Simulation summary

trigonal manganese iron telluride (MnFeTe₂) (space group P3̄m1, no. 164), (101̄0)-oriented surface, d_slab = 14.1 Å
functional: PBEsol
average nearest-neighbor distance ⟨dNN⟩: 2.579 Å
film thickness (nucleus to nucleus): 13.05 Å
closest atom–atom distance: 2.478 Å

BaMg2Pb2 (space group P4/nmm), (100) surface, 7.4 Å film
functional: PBEsol
average nearest-neighbor distance ⟨dNN⟩: 3.055 Å
film thickness (nucleus to nucleus): 5.418 Å
closest atom–atom distance: 2.862 Å

trigonal ordered Ga₀.₅In₀.₅Sb(112̄0) surface (space group P3m1, no. 156), d_slab = 8.8 Å
functional: LDA
average nearest-neighbor distance ⟨dNN⟩: 2.648 Å
film thickness (nucleus to nucleus): 7.429 Å
closest atom–atom distance: 2.584 Å

ordered W₀.₅Mo₀.₅Te₀.₂₅Se₁.₇₅, isolated sheet
functional: PBEsol
average nearest-neighbor distance ⟨dNN⟩: 2.544 Å
separation of the outermost nuclei along the surface normal: 3.750 Å
length of lattice vector a: 6.509 Å
b-axis length: 11.92 Å
average distance d_avg from Te to the 3 nearest atoms: 2.770 Å
average distance d_avg from Se to the 3 nearest atoms: 2.553 Å

hexagonal niobium molybdenum nitride (NbMoN₂) (space group P6̄m2, no. 187), (112̄0)-oriented surface, d_slab = 4.4 Å
functional: PBEsol
average nearest-neighbor distance ⟨dNN⟩: 2.016 Å
film thickness (nucleus to nucleus): 2.876 Å
closest atom–atom distance: 1.994 Å

cobalt silicide (CoSi₂), thin (110)-oriented layer, approximately 8 Å thick, with Fe on the outermost Si sites
functional: PBEsol
average nearest-neighbor distance ⟨dNN⟩: 2.267 Å
separation of the outermost nuclei along the surface normal: 5.717 Å
nearest-neighbor distance between a substituted site and the rest of the film: 2.292 Å

collapsed tetragonal CaFe2As2 (space group I4/mmm), (100) surface, 7.9 Å film
functional: PBEsol
remark: doubtful
average nearest-neighbor distance ⟨dNN⟩: 2.415 Å
film thickness (nucleus to nucleus): 6.198 Å
closest atom–atom distance: 2.237 Å

tetragonal Ti-V-Mn-Co compound TiVMnCo(110) surface (space group P4mm, no. 99), d_slab = 8.2 Å
functional: PBEsol
average nearest-neighbor distance ⟨dNN⟩: 2.373 Å
film thickness (nucleus to nucleus): 6.409 Å
closest atom–atom distance: 2.252 Å

Ga₂AlAsSb₂, thin (010)-oriented layer, ~9 Å thick ({100} of the parent tetragonal lattice), outermost As replaced by P
functional: PBE
average nearest-neighbor distance ⟨dNN⟩: 2.554 Å
separation of the outermost nuclei along the surface normal: 7.128 Å
nearest-neighbor distance between a substituted site and the rest of the film: 2.384 Å

GaAlNAs (space group P3m1), (11-20) surface, 3.6 Å film
functional: PBEsol
average nearest-neighbor distance ⟨dNN⟩: 1.960 Å
film thickness (nucleus to nucleus): 2.912 Å
closest atom–atom distance: 1.800 Å

wurtzite BeO(112̄0) surface, d_slab = 10.8 Å
functional: PBEsol
average nearest-neighbor distance ⟨dNN⟩: 1.602 Å
film thickness (nucleus to nucleus): 9.388 Å
closest atom–atom distance: 1.524 Å

thortveitite-type Mn₂V₂O₇(010) surface, d_slab = 4.3 Å
functional: r²SCAN
average nearest-neighbor distance ⟨dNN⟩: 1.771 Å
film thickness (nucleus to nucleus): 2.914 Å
closest atom–atom distance: 1.698 Å